Simulation summary

Calculations on a (011)-oriented Al2B3O8H surface (Pnma, no. 62) (Al termination above H, from the bulk band edges) with hybrid DFT (HSE06) yield an ionization potential (IP) of 9.59 eV. With hybrid DFT (HSE06), we obtain for a (110)-oriented Ga2Sr3As4 surface (C2/c, no. 15) (half a plane of Sr termination above As, from the bulk band edges) an ionization potential (IP) of 3.16 eV. Calculations on a (11-1)-oriented V5S8 surface (C2/m, no. 12) (S termination above S and V, from the bulk band edges) with hybrid DFT (HSE06) yield an ionization potential (IP) of 6.23 eV. Calculations on a (0001)-oriented ScAgP2S6 surface (P-31c, no. 163) (3 S termination above P, from the bulk band edges) with r2SCAN+rVV10 yield an ionization potential (IP) of 6.35 eV.